According to PET-MAD corrected by r2SCAN, perovskite SrBiO3 has a magnitude of the mean linear thermal expansion coefficient from 300 to 1200 K of 15.04 ×10⁻⁶ K⁻¹.
At the r2SCAN level, X2-Y2SiO5 (C2/c) shows a density of 4.43 g/cm^3, an energy relative to the most stable decomposition products of -36 meV per atom and a cohesive energy Ec of 7.04 eV/atom. In experiments on it, the density is 4.44 g/cm³ (single crystal, X-ray density, X-ray diffraction).